| Crystal | Space group | Theory | Remark | Result |
|---|---|---|---|---|
| Hf3CN | No. 70 | r²SCAN | - | density 13.00 g/cm³; energy above competing phases -4 meV/atom; cohesive energy 7.64 eV/atom; states at Fermi level 0.34 per eV per atom |
| RuTiYO6 | No. 33 | r2SCAN, with HSE06's ε∞ | - | highest vibration at Γ, with the longitudinal shift 826 cm⁻¹ |
| Nd2CaTe8Se2 | No. 115 | r2SCAN+D3 | 4f moments left out | net magnetic moment 0.00 μB per atom |
| In2HgTe4(01-12) slab | No. 146 | r2SCAN+rVV10 | may be polar | surface energy 0.42 J/m² |
| BaAl2C4N8 | No. 18 | r²SCAN | - | net magnetic moment 0.00 μB per atom |
| ordered Sb2Te1.5Se1.5 | No. 160 | HSE06+D3 | - | net magnetic moment 0.00 μB per atom |
| NbTaO2I4 | No. 1 | r2SCAN+D4 | - | formation energy -1.48 eV per atom |
| Al5LiS8 | No. 119 | r²SCAN | - | volume 22.3 Å³ per atom |